Relaxed structures from a DFT study of an O vacancy near the interface of HfO2/SiO2 on Si(110)

They can include metastable forms and reference structures, such as a clean host or a free molecule. Learned potentials proposed many of the starting structures, and made any amorphous part.

A periodic cell (H8Hf68O259Si244, charge +1, net moment 1 μB), relaxed in HSE06:
579
Lattice="10.8885 11.549 0 -10.8885 11.549 0 -0.6497 0.8591 35.8661" pbc="T T T"
Si 2.393 5.86 0.19
Si 2.395 17.404 0.199
Si -2.874 6.001 0.284
Si 1.172 7.913 0.345
Si -4.188 7.971 0.277
Si 6.698 7.968 0.264
Si -8.339 9.861 0.266
Si 2.538 9.864 0.262
Si -2.993 10.031 0.343
Si 7.887 10.033 0.332
Si -2.875 17.546 0.282
Si 1.178 19.46 0.34
Si -4.128 15.506 0.351
Si 6.759 15.511 0.359
Si 1.105 3.942 0.54
Si -4.393 11.923 0.532
Si 6.487 11.927 0.522
Si -2.786 13.59 0.52
Si 8.097 13.593 0.522
Si -8.308 13.682 0.462
Si 2.577 13.686 0.473
Si -9.659 11.769 0.568
Si 1.223 11.773 0.565
Si 1.101 15.492 0.551
Si 3.917 5.958 2.09
Si 3.919 17.507 2.099
Si -5.592 7.901 2.201
Si 5.291 7.903 2.186
Si -7.004 9.794 2.233
Si 3.877 9.795 2.231
Si -1.561 5.975 2.276
Si -0.181 7.915 2.297
Si -1.573 9.849 2.275
Si -5.547 15.611 2.268
Si 5.342 15.612 2.278
Si -1.563 17.524 2.274
Si -0.181 19.463 2.287
Si -1.574 21.398 2.259
Si -0.136 0.165 2.45
Si -1.462 2.094 2.422
Si -0.204 4.051 2.443
Si -5.716 11.752 2.408
Si 5.165 11.753 2.397
Si -1.464 13.643 2.428
Si -6.968 13.722 2.371
Si 3.917 13.724 2.382
Si -0.137 11.716 2.454
Si -0.208 15.601 2.453
Si 2.572 5.98 4.113
Si 2.574 17.53 4.121
Si -2.896 5.988 4.208
Si -4.284 7.885 4.178
Si 1.172 7.886 4.218
Si 6.599 7.888 4.16
Si -8.337 9.787 4.191
Si -2.912 9.803 4.215
Si 2.548 9.789 4.2
Si 7.973 9.803 4.195
Si 6.622 11.73 4.234
Si -4.246 15.614 4.221
Si 6.644 15.615 4.229
Si -2.902 17.539 4.2
Si 1.172 19.434 4.207
Si 1.191 4.082 4.304
Si -9.657 11.726 4.3
Si -4.263 11.73 4.251
Si 1.229 11.729 4.31
Si -8.365 13.699 4.256
Si -2.921 13.663 4.264
Si 2.522 13.702 4.269
Si 7.966 13.663 4.254
Si 1.189 15.633 4.313
Si -1.549 5.979 6.137
Si 3.893 5.97 6.088
Si -5.627 7.879 6.113
Si 5.254 7.884 6.092
Si -6.97 9.802 6.111
Si -1.551 9.803 6.148
Si 3.912 9.807 6.126
Si 5.254 11.743 6.134
Si 10.694 11.732 6.144
Si -6.976 13.674 6.142
Si -5.628 15.601 6.12
Si 5.263 15.604 6.133
Si -1.555 17.528 6.126
Si 3.892 17.518 6.101
Si -0.176 19.432 6.136
Si -1.554 21.35 6.124
Si -1.544 2.122 6.171
Si -0.188 4.058 6.212
Si -0.172 7.886 6.153
Si -5.63 11.739 6.152
Si -0.191 11.735 6.164
Si -1.543 13.671 6.186
Si 3.91 13.68 6.158
Si -0.191 15.61 6.22
Si -2.923 5.973 8.039
Si 6.578 7.879 8.024
Si -8.333 9.807 8.028
Si 7.941 9.798 8.034
Si -9.689 11.73 8.005
Si 1.198 11.739 8.036
Si 6.604 11.746 8.046
Si -8.346 13.666 8.049
Si -4.281 15.586 8.045
Si -2.935 17.519 8.021
Si 1.201 19.438 8.041
Si 1.186 4.04 8.129
Si 2.55 5.957 8.053
Si -4.3 7.878 8.052
Si 1.203 7.897 8.062
Si -2.937 9.8 8.067
Si 2.553 9.818 8.06
Si -4.281 11.742 8.076
Si -2.915 13.668 8.114
Si 2.542 13.677 8.074
Si 7.971 13.673 8.094
Si 1.175 15.59 8.145
Si 6.61 15.594 8.059
Si 2.551 17.503 8.07
Si -0.229 23.267 9.831
Si -1.496 5.99 9.898
Si 5.202 7.88 9.942
Si -0.217 11.722 9.88
Si 5.222 11.753 9.945
Si -1.513 17.523 9.878
Si -0.18 19.443 9.933
Si -1.567 21.351 9.933
Si -1.511 2.118 9.996
Si 3.88 5.92 10.016
Si -5.658 7.872 9.986
Si -0.165 7.912 9.969
Si -7.004 9.806 9.977
Si -1.562 9.811 9.977
Si 3.871 9.824 10.024
Si -5.654 11.737 9.985
Si -1.529 13.649 10.041
Si -7.031 13.667 9.992
Si 3.854 13.683 10.025
Si -5.627 15.556 9.973
Si 5.276 15.571 10.001
Si 3.887 17.473 10.039
Si -0.185 4.063 10.058
Si -0.2 15.6 10.077
Si -9.799 11.724 11.703
Si -2.883 17.517 11.733
Si -2.816 5.991 11.79
Si -4.197 7.868 11.829
Si 6.654 7.871 11.765
Si 1.08 11.727 11.778
Si 6.631 11.776 11.798
Si -8.556 13.704 11.81
Si -4.088 15.534 11.764
Si 6.828 15.571 11.792
Si 1.192 19.384 11.84
Si 1.214 7.861 11.879
Si -8.427 9.811 11.861
Si -2.882 9.818 11.94
Si 7.972 9.828 11.866
Si -4.296 11.729 11.899
Si 2.344 13.704 11.875
Si 2.512 5.93 11.971
Si 2.484 9.839 11.969
Si -2.846 13.568 12.008
Si 8.073 13.604 11.954
Si 2.518 17.477 11.997
Si 1.001 4.057 12.114
Si 1.001 15.606 12.127
Si -5.564 15.613 13.486
Si 5.357 15.644 13.526
Si -5.849 11.896 13.649
Si 5.149 11.97 13.57
Si -7.1 13.849 13.564
Si 3.83 13.881 13.616
Si -0.172 23.267 13.639
Si -5.513 7.995 13.74
Si 5.354 7.997 13.682
Si -6.924 9.821 13.655
Si 4.081 9.922 13.722
Si -0.179 11.697 13.735
Si -1.714 17.502 13.726
Si -0.228 19.304 13.672
Si -1.467 21.26 13.737
Si -1.626 5.988 13.794
Si 4.046 5.987 13.771
Si -0.096 7.779 13.794
Si -1.441 9.667 13.846
Si 4.054 17.544 13.812
Si -1.71 1.889 14.084
Si -0.483 3.977 14.131
Si -1.717 13.441 14.145
Si -0.507 15.534 14.117
O -9.704 11.896 14.619
O 1.193 11.834 14.697
H 5.914 12.157 14.804
H -2.682 17.728 14.837
H -2.624 6.193 14.883
H -5.164 12.122 14.924
O 6.294 8.347 14.987
O -4.671 8.369 15.119
O -7.659 14.315 15.079
O 0.542 19.269 15.149
O 0.814 7.817 15.198
O -7.51 9.409 15.154
O 3.306 14.313 15.154
O -5.301 15.464 15.156
O 5.637 15.507 15.194
O -2.201 20.925 15.182
O 3.476 5.458 15.259
O -2.203 9.276 15.267
O 3.501 17.007 15.302
O 3.876 9.775 15.362
O 8.225 13.005 15.391
O -2.656 13.071 15.499
O 0.187 4.216 15.65
O 0.161 15.788 15.63
Si -6.828 15.554 15.786
Si 7.261 9.233 15.923
Si 4.12 15.574 15.854
Si -3.645 9.251 15.997
O -4.022 10.826 16.122
O 6.833 10.785 16.193
Si -9.698 11.495 16.168
O 0.271 21.717 16.22
Si 1.251 11.528 16.268
O 0.429 10.146 16.447
Si 0.582 20.155 16.475
Si 0.954 8.619 16.581
Si 7.611 12.147 16.644
Si -7.735 9.62 16.714
Si -3.242 12.126 16.695
O -8.273 11.153 16.844
Si 3.472 9.928 16.892
O 2.696 11.351 16.957
O -10.358 12.651 17.02
O 0.537 12.716 17.036
Si -0.19 4.481 17.184
O 2.467 8.676 17.15
Si -0.179 16.07 17.167
O 2.041 20.082 17.162
O -3.608 19.992 17.32
O -1.532 5.383 17.368
O -6.883 15.419 17.371
O 4.082 15.48 17.447
O -1.582 16.86 17.388
O -3.627 8.662 17.494
O 6.568 13.019 17.56
O -0.488 19.721 17.584
O 0.053 7.996 17.739
O -2.078 11.606 17.701
O 8.795 11.687 17.654
O -4.333 12.857 17.695
O -6.558 9.456 17.78
O 0.989 16.919 17.891
O -0.494 3.129 18.01
O 0.988 5.237 17.996
O 4.548 9.926 18.109
O -0.424 14.742 18.054
Si 0.465 1.903 18.389
Si 0.54 13.518 18.408
Si -2.221 5.822 18.738
O -3.803 6.011 18.739
O -3.906 17.356 18.662
Si -2.326 17.168 18.766
O -8.962 13.828 19
O 1.974 13.947 19.034
Si 6.555 13.418 19.138
Hf -4.033 19.45 19.137
O -1.817 7.39 19.199
Si -4.78 12.505 19.215
Si -0.527 19.581 19.169
Si -0.301 8.022 19.29
Hf -3.848 8.111 19.346
Hf -7.242 15.256 19.279
O -1.916 18.706 19.311
Si -6.551 9.809 19.364
O -5.571 11.1 19.446
O 7.35 14.778 19.394
Hf 3.703 15.384 19.371
Hf 9.083 11.162 19.505
Si 1.247 17.265 19.471
O -0.128 1.018 19.649
Si 1.225 5.495 19.593
O 4.816 7.899 19.648
Hf -1.657 11.157 19.552
O -0.018 12.585 19.647
Si 4.24 9.457 19.653
O 2.823 17.187 19.709
O 2.807 5.517 19.77
O 7.633 9.641 19.845
O -5.75 13.682 19.797
O 5.062 13.704 19.792
O 0.716 18.776 19.769
O -5.792 8.474 20.002
O -0.414 9.479 19.983
O 7.255 12.192 20.002
O -0.627 20.983 19.978
O -1.842 5.041 20.107
O 0.62 6.943 20.052
O 2.743 9.76 20.114
O -2.107 16.23 20.076
O -3.099 9.756 20.247
O -7.907 10.052 20.161
O -3.438 12.311 20.156
O -5.901 16.354 20.33
O 0.439 16.26 20.425
O 0.59 4.293 20.47
O 5.062 16.533 20.508
Hf -3.854 4.655 20.748
O 5.165 10.103 20.826
Hf -4.041 16.229 20.894
Hf 1.738 13.003 21.044
O -4.115 18.353 20.997
O -4.07 6.839 21.091
Hf -9.299 13.059 21.074
O -7.869 14.508 21.101
O 3.057 14.566 21.14
Hf 4.548 6.595 21.438
Hf -6.256 6.842 21.503
Hf 6.901 10.731 21.602
O 9.013 11.265 21.555
O -1.508 11.421 21.57
O 3.318 12.067 21.756
Hf -0.756 4.584 21.928
O -7.75 12.102 21.886
O -10.171 11.214 21.971
O 0.922 11.207 22.002
Hf -6.319 13.681 21.999
Hf 4.659 13.715 21.986
Hf -0.795 16.48 21.982
O 3.129 19.609 22.014
O -1.28 7.673 22.119
O 3.172 7.967 22.084
Hf 2.648 10.004 22.139
Hf -8.393 10.057 22.143
Hf -3.507 11.168 22.078
O -4.498 14.615 22.066
O 6.426 14.724 22.098
O -1.303 18.794 22.126
Hf -0.899 20.935 22.221
Hf -0.659 9.582 22.365
O -2.709 5.139 22.522
O -5.303 11.951 22.543
O -3.017 20.696 22.54
O 5.75 12.066 22.641
O -2.865 16.598 22.624
O -1.479 2.838 22.704
O 0.985 2.213 22.824
O 3.38 5.559 22.805
O 1.12 13.72 22.786
O 3.555 17.261 22.806
Hf -3.005 7.224 22.871
O -1.346 14.639 22.876
Hf -3.189 18.669 22.877
O 0.953 20.328 22.902
O 0.485 5.603 22.957
O 1.099 8.837 23.043
O -2.818 9.472 23.017
O 0.69 17.093 23.015
O 5.652 7.452 23.142
O -5.152 7.585 23.132
Hf -0.626 12.61 23.24
Hf 10.138 12.407 23.252
O -2.751 12.546 23.41
Hf 1.838 6.964 23.453
Hf 1.855 18.582 23.473
O -7.091 14.433 23.748
O 3.811 14.542 23.719
Hf -3.287 14.625 23.744
O -7.119 10.064 23.773
O 3.87 10.06 23.803
Hf 7.59 14.443 23.799
O -1.082 22.003 23.875
O -0.839 10.744 24
O 8.269 12.512 23.983
O -4.849 16.197 24.518
O 6.036 16.28 24.47
Hf -6.825 16.414 24.542
Hf 4.081 16.458 24.547
O 6.358 10.131 24.612
O -4.617 10.223 24.627
Hf 5.029 11.692 24.588
Hf -5.939 11.75 24.58
Hf 4.915 8.508 24.659
Hf -5.983 8.578 24.673
Hf 1.991 13.941 24.746
O -2.489 6.677 24.776
O 3.394 7.092 24.847
O -4.727 13.398 24.768
O 6.064 13.46 24.832
Hf -8.975 13.862 24.753
O -2.515 18.284 24.803
O 3.393 18.733 24.854
O -10.663 12.684 25.011
O 0.196 12.974 25.031
O 3.186 12.386 25.236
O 2.148 4.289 25.27
Hf -2.562 10.394 25.345
O -7.763 12.349 25.28
O 2.159 15.904 25.287
O 0.766 6.762 25.368
Hf 8.325 10.557 25.446
O 0.739 18.402 25.371
O -2.91 3.528 25.675
O -2.889 15.07 25.68
O -1.166 9.086 25.871
Hf -3.714 5.463 26.047
O -4.974 7.13 26.016
O -4.979 18.634 26.035
O -1.139 20.777 26.033
Hf -1.011 7.233 26.135
Hf -3.692 17.005 26.094
Hf -1.04 18.901 26.15
O -1.959 11.991 26.267
O 8.935 12.035 26.524
O 4.55 9.246 26.621
O -6.327 9.284 26.628
O -5.627 11.834 26.631
O 5.285 11.812 26.641
O 3.954 5.417 26.673
Hf -4.416 13.887 26.733
O 3.95 17.013 26.678
Hf 1.829 5.678 26.826
Hf 6.472 13.902 26.785
Hf 1.797 17.278 26.837
O -9.27 13.63 26.894
O 1.677 13.641 26.884
O -3.474 9.855 27.047
Hf -0.088 12.119 26.973
O 7.385 9.87 27.09
Hf -10.95 12.091 27.082
O -6.444 14.135 27.195
O 1.74 10.873 27.338
O 4.449 14.127 27.251
O -2.264 6.115 27.357
O -9.117 10.862 27.401
Hf -7.612 12.37 27.436
Hf 3.277 12.368 27.411
O 6.273 15.831 27.442
O -2.26 17.714 27.371
Hf -6.373 7.387 27.488
Hf 4.499 7.356 27.492
O -4.593 15.804 27.46
O 0.195 4.713 27.592
O 2.482 7.559 27.615
O 0.188 16.259 27.578
O 2.502 19.138 27.629
Hf -5.094 10.265 27.94
O -0.1 7.454 27.999
Hf 5.75 10.232 27.954
O -0.058 18.97 28
Hf 1.144 9.069 28.267
Hf 1.155 20.616 28.299
O -0.495 10.486 28.427
O -0.428 13.355 28.386
Hf -6.439 15.739 28.446
Hf 4.437 15.774 28.446
O -0.385 1.785 28.51
O 2.51 4.565 28.497
O -4.02 13.099 28.472
O 6.859 13.134 28.527
O 2.493 16.12 28.48
O -0.459 22.031 28.507
Hf 1.071 3.073 28.723
Hf 1.067 14.611 28.683
Hf -1.086 5.684 29.024
O 5.381 8.52 28.959
O -5.481 8.558 28.952
O -6.568 11.459 29.021
O 4.298 11.453 29.019
Hf -1.073 17.231 29.015
O -5.939 17.621 29.045
O 4.947 17.656 29.049
O -8.222 13.399 29.273
O 2.632 13.384 29.277
O -2.834 11.26 29.674
O 8.071 11.28 29.724
O -2.599 16.183 29.744
O -2.602 4.63 29.757
Si -1.339 10.657 29.813
Si -1.337 22.202 29.871
Si -3.549 12.69 29.954
Si 7.33 12.695 29.997
O 1.767 8.983 30.07
O 0.222 15.875 30.142
O 1.772 20.526 30.1
O 0.219 4.352 30.158
O -1.563 9.186 30.343
O -6.17 14.843 30.33
O 4.699 14.866 30.33
O -1.597 20.721 30.353
Hf -6.761 12.697 30.613
Hf 4.107 12.706 30.604
O -2.528 13.743 30.592
O 8.347 13.747 30.644
O -1.132 6.757 30.674
Hf 5.396 7.224 30.66
Hf -5.489 7.259 30.66
O -1.117 18.297 30.673
O -0.449 11.54 30.822
O -4.832 12.462 30.895
O 6.032 12.46 30.918
O -0.43 23.049 30.893
O -3.625 7.62 31.026
O -3.627 19.125 31.03
Si -2.698 3.744 31.095
Si -2.688 15.284 31.072
Si -2.062 7.943 31.221
Si -2.068 19.465 31.225
O -6.873 8.414 31.393
O 4.006 8.384 31.373
Si 2.414 8.489 31.491
Si 2.423 20.046 31.52
O 0.45 2.326 31.663
Si 0.071 3.906 31.731
O 0.452 13.863 31.673
Si 0.079 15.442 31.719
Si -5.661 15.588 31.734
Si 5.212 15.613 31.733
O -6.004 17.138 31.72
O 4.885 17.167 31.712
O 1.799 7.051 31.906
O -4.067 15.426 31.887
O 6.806 15.449 31.898
O 1.822 18.602 31.929
O -1.48 4.083 32.129
O -7.57 11.78 32.14
O 3.292 11.793 32.133
Si -0.217 12.446 32.127
O -1.475 15.617 32.112
Si -11.085 12.458 32.156
O 1.116 4.678 32.681
O 2.029 9.511 32.663
O 1.121 16.222 32.668
O 2.017 21.072 32.683
O -1.874 8.369 32.766
O -6.443 14.645 32.82
O 4.427 14.679 32.823
O -1.882 19.894 32.769
O -1.607 12.644 32.924
O 9.299 12.662 32.941
Si 2.286 11.027 33.144
O -9.997 11.802 33.131
O 0.851 11.751 33.095
Si 1.292 6.22 33.187
Si -8.583 11.035 33.161
Si 1.299 17.757 33.194
O -0.18 6.642 33.669
O -0.173 18.179 33.671
Si -1.307 7.696 34.098
Si -1.3 19.233 34.1
O 2.271 6.44 34.477
Si -1.926 12.687 34.504
Si 8.957 12.693 34.513
Si -6.53 14.605 34.453
Si 4.351 14.621 34.455
O 2.274 17.968 34.489
O -8.124 10.94 34.721
O 2.737 10.944 34.707
O -2.479 6.905 34.878
H 5.148 8.793 34.939
O -2.718 11.325 34.902
O 8.158 11.33 34.889
O -2.738 14.029 34.929
O 8.147 14.037 34.931
O -8.074 14.617 34.924
O 2.81 14.625 34.935
O -5.768 15.955 34.947
O -2.467 18.443 34.887
H -5.743 8.799 34.956
O -0.632 8.837 35.021
O -5.854 13.239 35.01
O 5.033 13.251 34.998
O 5.114 15.967 34.958
O -0.622 20.382 35.011
O -0.517 1.227 35.244
O -0.504 12.784 35.222
H -0.489 4.633 35.268
H -0.492 16.184 35.278
